Computed values

* α-cristobalite SiO2(101) surface with 4.9 single silanol groups per nm², band of the bend of CH bonded to two C and Ru (mixed with the Si-O stretch of OH bonded to Ru and Si; the 5th highest in wavenumber of 5 such; 7 modes per cell) at the reacting site before the step O-Ru(C5H5)* + H2O → O-Ru(OH)* + CpH (earlier: RuCp2 binds at O-H and loses Cp as CpH), lateral cell size 1.6 nm²: rev-vdW-DF2 (remark: such values missed their lab check in r2SCAN+rVV10) intensity-weighted band center in the harmonic approximation 824 1/cm